Computed values

[r²SCAN] Sr-Pd-Zn compound Sr₂Pd₅Zn₄ [Fmmm, No. 69]: absolute value of eQV_zz/h at the zinc nucleus = 22.0 MHz, highest pure quadrupole resonance frequency of zinc = 6.45 MHz
[r²SCAN] lanthanum manganese nickel germanide (LaMnNiGe₂) [I4̄m2, No. 119]: absolute value of eQV_zz/h at the manganese nucleus = 1.41 MHz, highest pure quadrupole resonance frequency of manganese = 0.423 MHz, main component V_zz of the EFG tensor at Ni = 0.50 ×10²¹ V/m², EFG asymmetry (Ni) = 0.00, absolute value of eQV_zz/h at the nickel nucleus = 1.96 MHz, highest pure quadrupole resonance frequency of nickel = 0.982 MHz
[r²SCAN] Zr2ZnAl [P4/mmm]: absolute value of eQV_zz/h at the zinc nucleus = 11.4 MHz, highest pure quadrupole resonance frequency of zinc = 3.42 MHz, main component V_zz of the EFG tensor at Al = -2.00 ×10²¹ V/m², EFG asymmetry (Al) = 0.00, absolute value of eQV_zz/h at the aluminum nucleus = 7.11 MHz, highest pure quadrupole resonance frequency of aluminum = 2.13 MHz
[r2SCAN+U] BaFeRuO6 [P312]: absolute value of eQV_zz/h at the oxygen nucleus = 4.61 MHz, highest pure quadrupole resonance frequency of oxygen = 1.32 MHz
[r²SCAN] double perovskite La₂MgPtO₆: absolute value of eQV_zz/h at the magnesium nucleus = 0.387 MHz, highest pure quadrupole resonance frequency of magnesium = 0.111 MHz
[r2SCAN+U] Sr₂Ni(SeO₃)₂Cl₂ [P2₁/c, No. 14]: absolute value of eQV_zz/h at the chlorine nucleus = 15.2 MHz, highest pure quadrupole resonance frequency of chlorine = 8.04 MHz
[r²SCAN] Ba2Pt4Zn3In [P-4m2]: absolute value of eQV_zz/h at the indium nucleus = 9.11 MHz, highest pure quadrupole resonance frequency of indium = 1.52 MHz
[r²SCAN] CsSb(AsO₄)₂ [P3̄, No. 147]: absolute value of eQV_zz/h at the antimony nucleus = 12.3 MHz, highest pure quadrupole resonance frequency of antimony = 3.68 MHz, main component V_zz of the EFG tensor at As = -13.0 ×10²¹ V/m², EFG asymmetry (As) = 0.00, absolute value of eQV_zz/h at the arsenic nucleus = 97.6 MHz, highest pure quadrupole resonance frequency of arsenic = 48.8 MHz
[r²SCAN] BiGaSeO₆ [P3̄1c, No. 163]: absolute value of eQV_zz/h at the oxygen nucleus = 8.77 MHz, highest pure quadrupole resonance frequency of oxygen = 2.46 MHz
[r²SCAN] Mg-In-Sn compound Mg₂InSn₂ [Cmmm, No. 65]: absolute value of eQV_zz/h at the indium nucleus = 107 MHz, highest pure quadrupole resonance frequency of indium = 17.4 MHz, main component V_zz of the EFG tensor at Sn = -7.37 ×10²¹ V/m², EFG asymmetry (Sn) = 0.70
[r²SCAN] AgPN₂ [I4̄2d, No. 122]: absolute value of eQV_zz/h at the nitrogen nucleus = 2.79 MHz, highest pure quadrupole resonance frequency of nitrogen = 2.48 MHz
[r²SCAN] La2Rh5ZnB2 [P4/mbm]: absolute value of eQV_zz/h at the zinc nucleus = 6.50 MHz, highest pure quadrupole resonance frequency of zinc = 1.95 MHz, main component V_zz of the EFG tensor at B = 0.39 ×10²¹ V/m², EFG asymmetry (B) = 0.81, absolute value of eQV_zz/h at the boron nucleus = 0.388 MHz, highest pure quadrupole resonance frequency of boron = 0.214 MHz
[r²SCAN] La-Zn-Al compound LaZn₂Al₄ [Cmmm, No. 65]: absolute value of eQV_zz/h at the zinc nucleus = 2.51 MHz, highest pure quadrupole resonance frequency of zinc = 0.721 MHz
[r²SCAN] Ti-Nb-Bi compound Ti₅NbBi₂ [P4̄m2, No. 115]: absolute value of eQV_zz/h at the bismuth nucleus = 22.7 MHz, highest pure quadrupole resonance frequency of bismuth = 3.79 MHz
[r²SCAN] NaGaTa(PO₄)₃ [R3c, No. 161]: absolute value of eQV_zz/h at the gallium nucleus = 0.840 MHz, highest pure quadrupole resonance frequency of gallium = 0.420 MHz, main component V_zz of the EFG tensor at Ta = -1.75 ×10²¹ V/m², EFG asymmetry (Ta) = 0.00, absolute value of eQV_zz/h at the tantalum nucleus = 134 MHz, highest pure quadrupole resonance frequency of tantalum = 28.8 MHz
[r²SCAN] gadolinium titanium germanide (GdTiGe) [P4/nmm, No. 129]: absolute value of eQV_zz/h at the titanium nucleus = 3.70 MHz, highest pure quadrupole resonance frequency of titanium = 0.792 MHz, main component V_zz of the EFG tensor at Ge = 2.01 ×10²¹ V/m², EFG asymmetry (Ge) = 0.00, absolute value of eQV_zz/h at the germanium nucleus = 9.54 MHz, highest pure quadrupole resonance frequency of germanium = 1.59 MHz
[r²SCAN] Mg-Pd-Al compound Mg₅Pd₄Al₄ [I4/m, No. 87]: absolute value of eQV_zz/h at the aluminum nucleus = 9.26 MHz, highest pure quadrupole resonance frequency of aluminum = 2.65 MHz
[r²SCAN] La-Mg-Cu-Ga compound LaMgCuGa₂ [I4̄m2, No. 119]: absolute value of eQV_zz/h at the magnesium nucleus = 3.22 MHz, highest pure quadrupole resonance frequency of magnesium = 0.965 MHz, main component V_zz of the EFG tensor at Cu = -0.76 ×10²¹ V/m², EFG asymmetry (Cu) = 0.00, absolute value of eQV_zz/h at the copper nucleus = 4.06 MHz, highest pure quadrupole resonance frequency of copper = 2.03 MHz
[r²SCAN] Tm-Ni-Al compound TmNiAl₂ [Cmcm, No. 63]: absolute value of eQV_zz/h at the aluminum nucleus = 7.41 MHz, highest pure quadrupole resonance frequency of aluminum = 2.21 MHz
[r²SCAN] Nb-Pd-Au-Zn compound NbPdAuZn [P4mm, No. 99]: absolute value of eQV_zz/h at the palladium nucleus = 41.9 MHz, highest pure quadrupole resonance frequency of palladium = 12.6 MHz, main component V_zz of the EFG tensor at Zn = -0.33 ×10²¹ V/m², EFG asymmetry (Zn) = 0.00, absolute value of eQV_zz/h at the zinc nucleus = 0.965 MHz, highest pure quadrupole resonance frequency of zinc = 0.289 MHz
[r²SCAN] strontium nickel zinc germanide (Sr₂NiZn₃Ge₄) [P4̄m2, No. 115]: absolute value of eQV_zz/h at the nickel nucleus = 0.516 MHz, highest pure quadrupole resonance frequency of nickel = 0.258 MHz
[r²SCAN] RbGa(HPO₃)₂ [P6₃mc, No. 186]: absolute value of eQV_zz/h at the gallium nucleus = 6.04 MHz, highest pure quadrupole resonance frequency of gallium = 3.02 MHz
[r2SCAN+rVV10] barium indium bismuth antimonide (Ba₂In₂Bi₂Sb) [C2/m, No. 12]: absolute value of eQV_zz/h at the indium nucleus = 66.8 MHz, highest pure quadrupole resonance frequency of indium = 11.1 MHz, main component V_zz of the EFG tensor at Bi = -85.3 ×10²¹ V/m², EFG asymmetry (Bi) = 0.17, absolute value of eQV_zz/h at the bismuth nucleus = 870 MHz, highest pure quadrupole resonance frequency of bismuth = 145 MHz
[r²SCAN] Nb-Co-Ir compound NbCo₂Ir [P4/mmm, No. 123]: absolute value of eQV_zz/h at the cobalt nucleus = 22.1 MHz, highest pure quadrupole resonance frequency of cobalt = 4.63 MHz